Computed values

BiAlMn2 (#31) / PBE / mean atomic volume 18 Å3/atom
Cu<sub>3</sub>GaN (Pm-3m) / PET-OMAD-S (machine-learned potential) / lowest zone-center optical phonon frequency (negative if imaginary) -72.02 1/cm